{"compound": "half-Heusler TiPtGe", "space_group": "F-43m", "method": "GW (G0W0 from PBE)", "calculated E_gap [eV]": 1.23}
{"compound": "Ag2Cu3AuSn2", "space_group": "Pm", "system": "on the lattice of Ag2Cu3NiSn2", "method": "LDA", "electronic density of states near the Fermi level (within about 0.2 eV) [states/eV per atom]": 0.237}
{"compound": "InGaN2", "space_group": "Cm", "system": "-0.5% [010] uniaxial strain", "method": "SevenNet-l3i5 (machine-learned potential)", "atomic volume [Å³ per atom]": 13.8}
{"compound": "cubic aluminum antimonide", "system": "+1% (111) biaxial strain", "method": "PBE", "me* [mₑ]": 0.16, "experiment": "unstrained AlSb (F-43m): electron mass 0.3 m_e (approximate)"}
{"compound": "Al2SbBr", "space_group": "Cm", "method": "PBE+D3(BJ)", "remark": "doubtful", "mh* (harmonic average over directions) [mₑ]": 0.827}
{"compound": "Hf3SnO8", "space_group": "Fmm2", "method": "PBE", "remark": "doubtful: it includes the strain energy of another functional's geometry", "formation energy [eV/atom]": -2.93}
{"compound": "rock-salt nickel oxide", "method": "rVV10", "remark": "not the ground state", "volumetric mass density [g/cm³]": 6.484, "mean NN distance [angstrom]": 2.123, "a [angstrom]": 4.245, "mean distance between the nickel site and the 3 closest atoms [angstrom]": 2.123, "experiment": "density 6.8 g/cm³ (crystallised), a = 4.168 Å (face-centred cubic)"}
{"compound": "EuCuCd4", "space_group": "P-62m", "method": "PBE+U", "total magnetic moment per atom [μB/atom]": 1.24}